Calculated properties

r²SCAN predicts that BaPdF$_{4}$ (I4/mcm) has a nearest-neighbour bond length d(Pd–F) of 1.98 Å and a nearest-neighbour bond length d(Ba–F) of 2.67 Å. r2SCAN+rVV10 predicts that beta-SeO$_{2}$ has a nearest-neighbour bond length d(Se–O) of 1.63 Å. r²SCAN gives Ho2Be2SiO7 (P-421m) a nearest-neighbour bond length d(Be–O) of 1.56 Å, a nearest-neighbour bond length d(Si–O) of 1.63 Å and a nearest-neighbour bond length d(Ho–O) of 2.24 Å. r²SCAN predicts that La$_{3}$Ta$_{2}$N$_{6}$ (I4/mmm) has a nearest-neighbour bond length d(Ta–N) of 1.95 Å and a nearest-neighbour bond length d(La–N) of 2.46 Å. r²SCAN predicts that rock-salt LuS (Fm-3m) has a nearest-neighbour bond length d(Lu–S) of 2.68 Å. r2SCAN+rVV10 predicts that Y$_{8}$CN$_{3}$ (R-3m) has a nearest-neighbour bond length d(Y–N) of 2.43 Å and a nearest-neighbour bond length d(Y–C) of 2.46 Å. r2SCAN+rVV10 predicts that BiTeS (C2/m) has a nearest-neighbour bond length d(Bi–S) of 2.58 Å and a smallest tellurium–tellurium separation d$_{min}$ of 2.78 Å. r2SCAN+rVV10 predicts that Sr$_{2}$ZnSbP (Cmc2$_{1}$) has a nearest-neighbour bond length d(Zn–P) of 2.33 Å, a nearest-neighbour bond length d(Zn–Sb) of 2.62 Å and a nearest-neighbour bond length d(Sr–P) of 3.11 Å. r²SCAN gives TlNdMo$_{2}$O$_{8}$ (P4/nnc) a nearest-neighbour bond length d(Mo–O) of 1.77 Å, a nearest-neighbour bond length d(Nd–O) of 2.46 Å and a nearest-neighbour bond length d(Tl–O) of 3.02 Å. r²SCAN gives La$_{2}$CuSbS$_{5}$ (Ima2) a nearest-neighbour bond length d(Cu–S) of 2.22 Å, a nearest-neighbour bond length d(Sb–S) of 2.48 Å and a nearest-neighbour bond length d(La–S) of 2.90 Å. r²SCAN predicts that La$_{3}$CoInS$_{7}$ (P6$_{3}$) has a nearest-neighbour bond length d(In–S) of 2.40 Å, a nearest-neighbour bond length d(Co–S) of 2.47 Å and a nearest-neighbour bond length d(La–S) of 2.88 Å. r2SCAN+rVV10 predicts that InSbTe$_{3}$ (P2$_{1}$/m) has a nearest-neighbour bond length d(Sb–Te) of 2.91 Å and a nearest-neighbour bond length d(In–Te) of 2.93 Å.